DFT results

At the hybrid DFT (HSE06) level, a near-interfacial In DB backed by one O and two As in the HfO2/InAs(001) heterostructure (In-terminated substrate) (0.3 Å into the InAs from interface 1, the upper cation-terminated (001) face of InAs against HfO2, total charge 0, reaction: among the atoms of In• + HF, a step that breaks As-In and F-H and forms As-H) (remark: one path at one site in one model; the start was held apart, and is no minimum; the path dips below its start; not checked against measurements) shows an energy of the initial state relative to the neutral dangling bond alone and HF in the gas of 0.09 eV.

At the HISS level, a Si dangling bond (backed by two Si and one Ge, a model of the Pb1 centre) near the interface of SiO2 on strained Si0.5Ge0.5(001), lattice-matched in-plane to Si (1.0 Å into the Si0.5Ge0.5 from interface 1, total charge 0, reaction: Si• + HF → Si-F + H) (remark: one path at one site in one model; the released atom ends up bonded, not free; not checked against measurements) shows an energy of the initial state relative to the neutral dangling bond alone and HF in the gas of -0.14 eV and an energy of the final state relative to the neutral dangling bond alone and HF in the gas of 0.17 eV.